DFT (PBEsol) predicts that P2O2S (space group I4/mmm) has a unit cell dimension a of 3.356 Å, a c-axis lattice parameter of 10.08 Å, a crystal density of 3.685 g/cm^3 and a mean NN distance of 2.146 Å.
DFT (PBE) predicts that Hg2BiBr (space group R-3m) (external pressure of 6 GPa) has a unit cell dimension a of 4.098 Å, a crystal density of 10.62 g/cm^3, a mean NN distance of 2.994 Å, a minimum first-shell coordination distance d_min of Hg of 2.981 Å, a largest Hg–ligand distance in the first coordination shell of 3.033 Å and a volumetric strain of -13.77 %.
DFT (PBEsol) gives BaCaSb4O12 (space group P-31m) ((0001) biaxial strain, ε = -1.6%) a unit cell dimension a of 5.220 Å, a c-axis lattice parameter of 10.99 Å, a crystal density of 5.486 g/cm^3, a mean NN distance of 2.054 Å, a minimum first-shell coordination distance d_min of Sb of 1.990 Å and a largest Sb–ligand distance in the first coordination shell of 2.002 Å.
PBE+D3(BJ) predicts that HfSnS4 (space group P2/m) has a unit cell dimension a of 5.789 Å, a cell length b of 3.625 Å, a c-axis lattice parameter of 6.359 Å, a crystal density of 5.297 g/cm^3, a mean NN distance of 2.547 Å and a cell angle beta (conventional cell) of 91.61 degrees.
DFT (PBE) gives SrMgS2 (space group R-3m) a unit cell dimension a of 3.995 Å, a c-axis lattice parameter of 19.55 Å, a crystal density of 3.245 g/cm^3, a mean NN distance of 2.766 Å, a minimum first-shell coordination distance d_min of Mg of 2.702 Å and a largest Mg–ligand distance in the first coordination shell of 2.702 Å.
DFT (PBEsol) gives Ge2ZrSnO6 (space group R3m) (at 3 GPa) a unit cell dimension a of 5.725 Å, a c-axis lattice parameter of 14.39 Å, a crystal density of 5.502 g/cm^3, a mean NN distance of 1.996 Å, a minimum first-shell coordination distance d_min of Sn of 2.005 Å and a largest Sn–ligand distance in the first coordination shell of 2.133 Å.
DFT (PBEsol) gives HfTiNb2N4 (space group P2/m) a unit cell dimension a of 5.327 Å, a cell length b of 3.086 Å, a c-axis lattice parameter of 5.380 Å, a crystal density of 9.317 g/cm^3, a mean NN distance of 2.161 Å and a cell angle beta (conventional cell) of 109.3 degrees.
DFT (PBE) gives MnFeAlSb (space group P21) (-3% uniaxial strain along [001]) a unit cell dimension a of 4.916 Å, a cell length b of 4.977 Å, a c-axis lattice parameter of 4.765 Å, a crystal density of 7.394 g/cm^3, a mean NN distance of 2.506 Å and a minimum first-shell coordination distance d_min of Al of 2.466 Å.
DFT (PBE) predicts that AuCr2FeO4 (space group C2/m) has a unit cell dimension a of 12.13 Å, a cell length b of 3.008 Å, a c-axis lattice parameter of 5.186 Å, a crystal density of 7.457 g/cm^3, a mean NN distance of 1.975 Å and a cell angle beta (conventional cell) of 98.16 degrees.
DFT (PBEsol) gives SrAl2ZrO6 (space group I-42m) (external pressure of 10 GPa) a unit cell dimension a of 5.098 Å, a c-axis lattice parameter of 7.427 Å, a crystal density of 5.658 g/cm^3, a mean NN distance of 1.951 Å, a minimum first-shell coordination distance d_min of Al of 1.857 Å and a largest Al–ligand distance in the first coordination shell of 1.876 Å.
rev-vdW-DF2 predicts that TiMoS3Se (space group P3m1) ((0001) biaxial strain, ε = +0.75%) has a unit cell dimension a of 3.298 Å, a c-axis lattice parameter of 24.52 Å, a crystal density of 4.587 g/cm^3, a mean NN distance of 2.447 Å, a minimum first-shell coordination distance d_min of Mo of 2.427 Å and a largest Mo–ligand distance in the first coordination shell of 2.548 Å.
Experiment gives RuSi (cubic, T^4, P213) at ambient pressure a = 4.7 Å and a density of 8.3 g/cm³. DFT (PBE) gives B20 RuSi (external pressure of 3 GPa) a unit cell dimension a of 4.714 Å, a crystal density of 8.190 g/cm^3, a mean NN distance of 2.387 Å, a minimum first-shell coordination distance d_min of Ru of 2.387 Å, a largest Ru–ligand distance in the first coordination shell of 2.888 Å and a volumetric strain of -1.400 %.